Computed values

[MACE-MPA-0 (machine-learned potential)] ordered PbS0.5Se0.25Te0.25 (C2), neutral antisite sulfur on the selenium sublattice (SSe), relative to the pure elements, supercell of 32 atoms: formation energy E_f = 0.2 eV
[DFT (r2SCAN)] MgNi2As (Cmcm), (010)-oriented surface, t_film = 9.6 Å: N(E) within ~0.2 eV of E_F = 0.329 states/eV per atom
[rev-vdW-DF2] ordered Sn1.5SiGe0.5N4 (Cm): m_h* (harmonic average over directions) = 0.705 m₀
[HISS+SOC] TlCdInBr6, (11-20)-oriented film, thickness of about 10 Å, with substitution of the outermost Br by I: calculated direct gap E_g,dir = 3.603 eV
[DFT (r2SCAN)] HfZrO (P3m1): atomic volume = 16 Å³/atom
[DFT-LDA] Zr2ZnAl (Amm2), (010)-oriented surface, t_film = 8.4 Å (remark: doubtful: it includes the strain energy of another functional's geometry): specific surface energy = 1.9 J/m²
[MACE-MPA-0+D3(BJ) (machine-learned potential)] Nb2Co2GaBi (I-42d), neutral gallium vacancy (VGa), relative to the pure elements, supercell of 24 atoms: formation energy E_f = 4.3 eV
[r²SCAN+D4] Cu5Al2Si (I4/mmm): N(E) within ~0.2 eV of E_F = 0.269 states/eV per atom